Formula; Symmetry; Theory; Result; experimental value
K3Zn4InF12; Im-3m, no. 229; r2SCAN+rVV10; "mass per unit volume 4.53 g/cc; decomposition energy ΔEd (compound minus competing phases) 16 meV/atom; cohesive energy 3.86 eV per atom"; -
Sr3In; Fm-3m, no. 225; DFT (r2SCAN); "mass per unit volume 3.92 g/cc; decomposition energy ΔEd (compound minus competing phases) 157 meV/atom; cohesive energy 2.13 eV per atom; DOS at the Fermi level 0.68 per eV per atom"; -
Li2MgAl20; I4/mmm, no. 139; DFT (r2SCAN); "mass per unit volume 2.55 g/cc; cohesive energy 3.35 eV per atom; DOS at the Fermi level 0.339 per eV per atom"; -
Ba2PdSi; P21/m, no. 11; DFT (r2SCAN); "mass per unit volume 5.36 g/cc; decomposition energy ΔEd (compound minus competing phases) 29 meV/atom; cohesive energy 3.81 eV per atom; DOS at the Fermi level 0.21 per eV per atom"; -
VW3C2; Pc, no. 7; DFT (r2SCAN); "mass per unit volume 14.40 g/cc; decomposition energy ΔEd (compound minus competing phases) 77 meV/atom; cohesive energy 7.49 eV per atom; DOS at the Fermi level 0.48 per eV per atom"; -
Mo2Pd; C2/m, no. 12; DFT (r2SCAN); "mass per unit volume 10.69 g/cc; decomposition energy ΔEd (compound minus competing phases) 88 meV/atom; cohesive energy 5.07 eV per atom; DOS at the Fermi level 0.75 per eV per atom"; -
(NH4)3NaSn4F12; P1, no. 1; DFT (r2SCAN); "mass per unit volume 3.24 g/cc; decomposition energy ΔEd (compound minus competing phases) 8 meV/atom; cohesive energy 3.72 eV per atom"; -
rhombohedral LaGaO3; R-3c; r2SCAN+U; "mass per unit volume 7.23 g/cc; decomposition energy ΔEd (compound minus competing phases) -15 meV/atom"; LaGaO3 (perovskite, Pnma): density 7.208 g/cm³ (from unit-cell volume)
Ta2Ir2AlSb; I-42d, no. 122; DFT (PBEsol); "mass per unit volume 13.23 g/cc; decomposition energy ΔEd (compound minus competing phases) 48 meV/atom"; -
Hg4Hf5N4; P-3m1, no. 164; DFT (r2SCAN); "mass per unit volume 13.84 g/cc; cohesive energy 5.22 eV per atom; DOS at the Fermi level 0.353 per eV per atom"; -
NbMoTcS6; P63/m, no. 176; r2SCAN+rVV10; "mass per unit volume 4.80 g/cc; cohesive energy 5.25 eV per atom"; -
lanthanum metaborate; C2/c, no. 15; DFT (r2SCAN); "mass per unit volume 4.20 g/cc; cohesive energy 6.93 eV per atom"; density 4.18 g/cm³ (monoclinic, single crystal)
BaDyCuSe3; Cmcm; r2SCAN+rVV10; "mass per unit volume 6.56 g/cc; decomposition energy ΔEd (compound minus competing phases) -64 meV/atom"; -
MgTi3C2N2; R-3m; DFT (r2SCAN); "mass per unit volume 4.58 g/cc; decomposition energy ΔEd (compound minus competing phases) 22 meV/atom; cohesive energy 6.33 eV per atom; DOS at the Fermi level 0.07 per eV per atom"; -
SiO(SO4); C2/c, no. 15; DFT (r2SCAN); "mass per unit volume 3.30 g/cc; decomposition energy ΔEd (compound minus competing phases) 72 meV/atom; cohesive energy 5.00 eV per atom"; -
Ti3VO8; C222, no. 21; r2SCAN+U; "mass per unit volume 3.90 g/cc; decomposition energy ΔEd (compound minus competing phases) 109 meV/atom"; -